| formula | space group | method | n(0) | optical permittivity ε_opt | n at 589 nm | long-wavelength birefringence | double refraction for 589 nm light | direct absorption onset at α = 1 μm⁻¹ [eV] |
|---|---|---|---|---|---|---|---|---|
| CrFeLi4O6 | P1 | r2SCAN+U shifted to the HSE06 gap | 2.30 | 5.28 | 2.56 | 0.411 | 0.567 | 2.35 |